Computed values

MgZnSSe (space group No. 160) / r²SCAN / volume per atom 23 Å³/atom
NiPd2Fe (space group No. 123), (001) plane strained biaxially by -1% / MACE-MPA-0 (machine-learned potential) / volume per atom 14 Å³/atom